We ran HSE06 hybrid DFT on KSb4F13 (space group #82) and found that its theoretical lowest direct bandgap is 6.34 eV.

When Cu2CsH3 (space group #63) is calculated with HSE06 hybrid DFT, the theoretical lowest direct bandgap is 2.64 eV.